Pb<sub>5</sub>TlMg<sub>13</sub> (Pmmm, no. 47) | r2SCAN | density 5.28 g/cm³ | energy above competing phases 32 meV/atom | cohesive energy 2.14 eV/atom | states at Fermi level 0.14 per eV per atom
Cu<sub>3</sub>Cs<sub>6</sub>Cl<sub>10</sub> (P1, no. 1) | r2SCAN+rVV10 | volume 28.8 Å³/atom
Ga<sub>3</sub>Mg (Pm-3m, no. 221) | PBE | bulk modulus 50 GPa
ThCr2Si2-type Rh<sub>2</sub>BaAs<sub>2</sub> | PBEsol | logarithmic mean energy of the phonons that couple 12.8 meV | London penetration depth without defects 58 nm | coherence length without defects 648 nm | spread of the superconducting gap over the Fermi surface 115 % | product of λ and the phonons' mean square energy 122 meV²
Al<sub>2</sub>CsF<sub>7</sub> (R-3m, no. 166) | PBE | net magnetic moment 0.00 μB/atom
ferric fluoride (Pmmm, no. 47) | r2SCAN+U | largest atomic moment 4.09 μB | magnetisation 0.00 T | lead of parallel spins over the best other order -138 meV per magnetic atom; vs experimental value: FeF3 (R-3c): saturation magnetisation 0.004 T (300 K); FeF3 (pyrochlore, Fd-3m): ordered moment 3.32 μB (for Fe, neutron diffraction)
Ta<sub>2</sub>PtS<sub>6</sub> (C2/m, no. 12) | HSE06 | theoretical band gap 0.00 eV
U<sub>3</sub>RaCs<sub>4</sub>O<sub>12</sub> (Im-3, no. 204) | r2SCAN | volume 18.9 Å³/atom